Simulation summary

| formula | symmetry | functional | Eg^HSE06 [eV] |
|---|---|---|---|
| LaTiOsO6 | P42/m | hybrid DFT (HSE06) | 1.22 |